Compound  Symmetry  System  measured  Theory  Result
VCoCd2  No. 123  -  -  DFT (r2SCAN)  optical reflectance for 589 nm light 59.16 %; RI at 589 nm 3.709; 589 nm extinction coefficient 3.762; RI at 193 nm 1.109; 193 nm extinction coefficient 2.085
1T-titanium diselenide  No. 164  ε_[1-100] = +0.75%, uniaxial  unstrained TiSe2 (P-3m1): refractive index = 5.92  rev-vdW-DF2  optical reflectance for 589 nm light 29.86 %; RI at 589 nm 2.345; 589 nm extinction coefficient 1.478; RI at 193 nm 0.926; 193 nm extinction coefficient 1.437
GdCoPbSi2  No. 40  -  -  DFT-PBEsol  theoretical electronic band gap 0.00 eV
Cd5HgSe4Te2  No. 156  -  -  hybrid DFT (HSE06)  theoretical Eg^dir 0.578 eV